Simulation summary

We ran HSE06 on an O–O defect pair (O_{i}–O_{i}) in β-silicon nitride (space group P63/m) (total magnetic moment 0 μB for q = 0 and 1 μB for q = -1, metastable configuration at q = -1) (remark: a lower electronic state was found; such values missed their lab check) and found that its emission FWHM at 0 K for electron capture in charge state 0 is 0.55 eV and its emission FWHM at 0 K for hole capture in charge state -1 is 0.55 eV.